First-principles data

formula & system & method & remark & average rate of phonon scattering by defects at 2 THz from bond-stiffness changes alone [ns⁻¹] & average rate of phonon scattering by defects at 3 THz from bond-stiffness changes alone [ns⁻¹] & average rate of phonon scattering by defects at 4 THz from bond-stiffness changes alone [ns⁻¹] & average rate of phonon scattering by defects at 6 THz from bond-stiffness changes alone [ns⁻¹] & average rate of phonon scattering by defects at 8 THz from bond-stiffness changes alone [ns⁻¹] & average rate of phonon scattering by defects at 12 THz from bond-stiffness changes alone [ns⁻¹] \\
\hline
4H-SiC & Cr-for-Si substitution (CrSi), polytype 4H, site Si(h), charge state 0, 2 unpaired e⁻, defect conc. 1E20/cm³ & HSE06 (partly with r2SCAN force constants) + T-matrix and Boltzmann transport & the same calculation in r2SCAN missed its lab check; leaves out scattering by the defect's spin or reorientation; from a small supercell, whose images affect the defect strongly & 0.069 & 0.35 & 1.1 & 6.5 & 50 & 34 \\